Simulation summary

Compound, Space group, Case, Theory, Remark, Electron affinity [eV]
CrGeO4(100) surface, "I41md, tetragonal", 9.3 Å film, HSE03, doubtful, 6.50
LaBiO4, -, "(001) thin film, about 10 Å thick (on the ordered crystal's own axes), with Se for the outermost O", HLE16, -, 6.83
LaAgPb(11-20) surface, "P63mc, hexagonal", 4.9 Å film, HSE06 hybrid DFT, -, 3.54
Mg3ZnO4, P4/nmm, "(100) surface, 7.5 Å film", PBEsol+D3(BJ), -, 3.01
SrHgO2, -, "(11-20) thin film, about 12 Å thick", DFT (PBEsol), -, 2.43
InBi, P63mc, "(11-20) surface, 9.5 Å film", DFT (PBEsol), -, 3.88
VSnS4, "Pmn21, orthorhombic", "ultrathin sheet, 2 layers", r²SCAN+D3(BJ), "doubtful: the cells may differ in a second way, such as a distortion that only some of them made, so their differences needn't come from the stated change", 6.34
AuAlS2(110) surface, "P2/c, monoclinic", 6.3 Å film, DFT-LDA, -, 4.34
Ga5N2P2As(100) surface, "Imm2, orthorhombic", 7.3 Å film, DFT (PBEsol), -, 4.27
Ga3NP2(100) surface, "I-4m2, tetragonal", 7.3 Å film, SCAN+rVV10, -, 4.55
Hf2SnS4Se2, "Cm, monoclinic", "ultrathin sheet, 2 layers", mTASK, doubtful, 4.89
KSnH(100) surface, "Ama2, orthorhombic", 11.7 Å film, TASK, -, 2.12
ordered Cd0.8Zn0.2O(11-20) surface, "R3m, rhombohedral", 5.2 Å film, HSE06 hybrid DFT, -, 4.25
yttrium nickelate (YNiO3), "Pnma, orthorhombic", "(001) face, 5.1 Å film", DFT (PBEsol), -, 5.31
indium(III) sulfide (In2S3), "R-3c, rhombohedral", "(11-20) face, 6.6 Å film", r2SCAN meta-GGA, -, 5.17
Hg3STe2(100) surface, "Imm2, orthorhombic", 4.5 Å film, r²SCAN+D4, -, 3.79